Computed values

Formula  Case  Method  Remark  Result
the reaction CHNHC* → CHNC* + H* on Ru(10-11)  -  r2SCAN+rVV10//rev-vdW-DF2  not checked against measurements  reaction energy (each species adsorbed separately) -0.17 eV
a-Al₂O₃ surface covered with fluorine at 7.2 atoms/nm²  reaction F* + MoOCl4 → MoOFCl4* (bound by one of its O in the place of that F), in-plane cell area 1.11 nm²  HSE06-D3(BJ)//r2SCAN+rVV10  not checked against measurements; one patch of a glass that a learned potential made; the slab has a lower form  reaction energy (from the separated reactants to the adsorbed products) -0.69 eV
dissociation of adsorbed CH₃NH into CH₂NH* and H* on Al-terminated Al₃Ti(110)  -  r2SCAN+rVV10//rev-vdW-DF2  not checked against measurements  reaction energy (each species adsorbed separately) 0.94 eV
a-HfO₂ with an OH site density of 6.7 sites/nm²  reaction [C2H5S]* + HfCl4 → Cl* + [C2H5S]HfCl3 at a full inhibitor layer of ethanethiol (bound by EtSH + OH* → C2H5S* + H2O; 3.3 per nm²), less one molecule per cell,, in-plane cell area 1.19 nm²  HSE06-D3(BJ)//r2SCAN+rVV10  not checked against measurements; one patch of a glass that a learned potential made  reaction energy (from the separated reactants to the separated products) 0.14 eV